{"formula": "TiAg2BaS4", "sg": "#23", "xc": "r²SCAN", "effective e33 along the optimum direction [C/m²]": 0.01, "maximum longitudinal piezoelectric strain coefficient [pC/N]": 1.3, "highest piezoelectric d constant for shear deformation [pC/N]": 22.4, "magnitude of the piezoelectric charge constant under hydrostatic pressure [pC/N]": 0.0, "maximum longitudinal piezoelectric voltage coefficient [mV m/N]": 10.0, "square of the maximum thickness-mode electromechanical coupling factor [%]": 0.0}
{"formula": "LiP", "sg": "P21/c", "xc": "r²SCAN", "average self-force constant of Li [N/m]": 32, "average self-force constant of P [N/m]": 149}
{"formula": "2H-copper scandium oxide", "sg": "#194", "case": "Cu(2p) photoemission peak, reference: copper, in space group 225", "xc": "r²SCAN", "binding energy below the valence band edge [eV]": 932.10, "core-level shift (CLS) [eV]": -0.60, "initial-state core-level shift [eV]": -1.68, "final-state relaxation component of ΔBE [eV]": 1.08}
{"formula": "CsCaCO3F", "sg": "#189", "case": "p-type transport", "xc": "HSE06 with spin–orbit coupling", "remark": "The holes are so heavy that they may hop rather than move in bands, which the calculation assumes", "thermoelectric power (TEP) at 600 K with doping of 1e+18 per cubic centimetre [μV/K]": 727, "thermoelectric power (TEP) at 600 K with doping of 1e+19 per cubic centimetre [μV/K]": 529, "thermoelectric power (TEP) at 600 K with doping of 1e+20 per cubic centimetre [μV/K]": 330, "thermoelectric power (TEP) at 600 K with doping of 1e+21 per cubic centimetre [μV/K]": 122}
{"formula": "V2O5 (divanadium pentoxide)", "sg": "#12", "case": "free carriers (electrons)", "xc": "HSE06 with spin–orbit coupling", "thermoelectric power (TEP) at 600 K with doping of 1e+18 per cubic centimetre [μV/K]": -744, "thermoelectric power (TEP) at 600 K with doping of 1e+19 per cubic centimetre [μV/K]": -546, "thermoelectric power (TEP) at 600 K with doping of 1e+20 per cubic centimetre [μV/K]": -349, "thermoelectric power (TEP) at 600 K with doping of 1e+21 per cubic centimetre [μV/K]": -162}
{"formula": "TaNbP3O12", "sg": "#161", "xc": "r²SCAN", "remark": "has imaginary modes; without LO-TO splitting", "highest optical phonon frequency at Γ [cm-1]": 1235}
{"formula": "hexagonal neodymium(III) phosphate", "xc": "r²SCAN", "remark": "signs depend on the cell's orientation", "r41 (ionic) [pm/V]": 0.06}
{"formula": "AuCuS4", "sg": "#13", "case": "T = 600 K", "xc": "r²SCAN", "third-order force as a percentage of the second-order force for classical thermal displacements": 25, "percentage contribution of four-phonon processes to the scattering of heat-carrying phonons": 14, "wave-like tunneling share of κL in percent": 5}
{"formula": "C4H12N12Na2O6", "sg": "#12", "case": "free carriers (electrons)", "xc": "HSE06 with spin–orbit coupling", "remark": "The electrons are so heavy that they may hop rather than move in bands, which the calculation assumes", "thermoelectric power (TEP) at 600 K with doping of 1e+18 per cubic centimetre [μV/K]": -755, "thermoelectric power (TEP) at 600 K with doping of 1e+19 per cubic centimetre [μV/K]": -557, "thermoelectric power (TEP) at 600 K with doping of 1e+20 per cubic centimetre [μV/K]": -357, "thermoelectric power (TEP) at 600 K with doping of 1e+21 per cubic centimetre [μV/K]": -144}
{"formula": "CuDy2B8O16", "sg": "#14", "xc": "r²SCAN", "frequency of the highest phonon mode [cm-1]": 1545, "phonon band centre [cm-1]": 607, "equivalent Debye temperature for the first phonon frequency moment [K]": 1165, "largest gap in the vibrational density of states (VDOS) [cm-1]": 80, "phonon zero-point energy EZP [meV per atom]": 113.0, "specific heat at constant volume at 298 K [J/g·K]": 0.520}
{"formula": "SrCa3S4", "sg": "Cmmm", "case": "at 300 K", "xc": "r²SCAN", "κ_lat (a axis) [W m⁻¹ K⁻¹]": 10, "κph ∥ b [W m⁻¹ K⁻¹]": 8.9, "c-axis lattice thermal conductivity [W m⁻¹ K⁻¹]": 12}
{"formula": "Bi2SeS2", "sg": "#71", "xc": "r2SCAN with spin–orbit coupling", "remark": "The undoped crystal's own electrons and holes change the coefficient by 10 μV/K or more up to 10¹⁹ per cm³ at 600 K and up to 10²⁰ at 900 K, and the second set's often at heavier doping and lower temperature too. Those values, of which some even have their sign reversed, hang on the gap, and on giving electrons and holes the same relaxation time. r2SCAN usually makes a gap too narrow. HSE06 gives these bands a gap of 0.41 eV", "Seebeck tensor component Scc at 300 K without doping [μV/K]": -124, "Seebeck tensor component Scc at 600 K without doping [μV/K]": -183, "Seebeck tensor component Scc at 900 K without doping [μV/K]": -187}
{"formula": "C2H4AgN5O5", "sg": "#9", "xc": "HSE", "electronic contribution to the dielectric constant": 2.76, "optical index n": 1.66, "double refraction": 0.155, "normal-incidence reflectance below the band gap": 0.062, "electronic polarisability [Å³ per formula unit]": 14.5}
{"formula": "Gd6Cs2N2Te7", "sg": "#12", "xc": "r2SCAN+rVV10", "per-axis rms displacement of Cs atoms from equilibrium at 0 K [Å]": 0.051, "per-axis rms displacement of Gd atoms from equilibrium at 0 K [Å]": 0.035, "per-axis rms displacement of N atoms from equilibrium at 0 K [Å]": 0.057, "per-axis rms displacement of Te atoms from equilibrium at 0 K [Å]": 0.041}
{"formula": "SnCa4S5", "sg": "#79", "case": "T = 600 K", "xc": "r²SCAN", "third-order force as a percentage of the second-order force for classical thermal displacements": 27, "percentage contribution of four-phonon processes to the scattering of heat-carrying phonons": 20, "wave-like tunneling share of κL in percent": 24}
{"formula": "HfS3 (hafnium trisulphide)", "sg": "#63", "xc": "HSE06 with spin–orbit coupling", "undoped a-axis Seebeck coefficient at 900 K [μV/K]": -415, "b-axis Seebeck coefficient αb (undoped, T = 900 K) [μV/K]": 485, "Seebeck tensor component Scc at 900 K without doping [μV/K]": -504}
{"formula": "GaSr3N3", "sg": "#176", "xc": "r²SCAN", "average self-force constant of Sr [N/m]": 108, "average self-force constant of Ga [N/m]": 269, "average self-force constant of N [N/m]": 144}
{"formula": "BiInO3 (bismuth indate)", "sg": "#15", "xc": "r²SCAN", "Psp [μC/cm2]": 0.0}
{"formula": "WSe2 (tungsten(IV) selenide)", "sg": "#186", "case": "T = 600 K", "xc": "r2SCAN+rVV10", "median free path of the heat carriers [nm]": 73, "median velocity of the phonons responsible for heat conduction [km/s]": 2.6, "median relaxation time of heat-carrying phonons [ps]": 24}
{"formula": "YOF (yttrium oxide fluoride)", "sg": "#62", "case": "free carriers (electrons)", "xc": "HSE06 with spin–orbit coupling", "thermoelectric power (TEP) at 300 K with doping of 1e+18 per cubic centimetre [μV/K]": -413, "thermoelectric power (TEP) at 300 K with doping of 1e+19 per cubic centimetre [μV/K]": -222, "thermoelectric power (TEP) at 300 K with doping of 1e+20 per cubic centimetre [μV/K]": -76, "thermoelectric power (TEP) at 300 K with doping of 1e+21 per cubic centimetre [μV/K]": -58}
{"formula": "CaSiP2", "sg": "P41212", "xc": "r²SCAN", "average self-force constant of Ca [N/m]": 64, "average self-force constant of Si [N/m]": 234, "average self-force constant of P [N/m]": 162}
{"formula": "PtNd2BaO5", "sg": "#127", "xc": "r²SCAN", "position of the strongest Raman peak [cm-1]": 177, "area % of the strongest Raman peak": 51, "scattering efficiency of the strongest Raman line [×10⁻⁹ per cm per sr]": 200, "Raman scattering efficiency dS/dΩ summed over all modes [×10⁻⁹ per cm per sr]": 390, "Tr(ε∞)/3": 5.22}
{"formula": "Ga4Sb3As", "sg": "P-43m", "case": "Sb 3d5/2 core level", "xc": "HSE", "binding energy below the valence band edge [eV]": 524.92}
{"formula": "MgTe (magnesium telluride)", "sg": "#160", "case": "T = 300 K", "xc": "r2SCAN+rVV10", "third-order force as a percentage of the second-order force for classical thermal displacements": 23, "percentage contribution of four-phonon processes to the scattering of heat-carrying phonons": 20, "wave-like tunneling share of κL in percent": 1}